DFT results

formula, space group, case, expt., theory, remark, calculated bandgap energy [eV]
Ge2Si2C, #8, "(010) surface, 7.2 Å film", -, DFT (PBEsol), doubtful: the gap is so narrow that the bands may be crossed or inverted, 0.12
potassium rhodium selenide KRhSe2, #164, -, -, evGW0@r2SCAN, -, 1.60
Ti2VSi2Ge, #65, -, -, optB86b-vdW, -, 0.00
barium silicide (BaSi2), #191, "(10-11) surface, 14.5 Å film", "bulk BaSi2 (orthorhombic BaSi2 type, Pnma): band gap 1.3 eV (300 K, indirect)", OFR2, -, 0.00
Ca3Ir2Zn3, Cmcm, "(001) surface, 14.8 Å film", -, hybrid DFT (HSE06), -, 0.00
Sn5SSe4, #12, "(110) surface, 7.9 Å film", -, hybrid DFT (HSE06), -, 1.07
ZrRhCuIn intermetallic, #216, "(110) surface, 6.8 Å film", -, DFT (PBEsol), -, 0.00
calcium lead iodide Ca2PbI6, #162, "two-dimensional structure, 2 layers", -, vdW-DF3-opt1, -, 3.38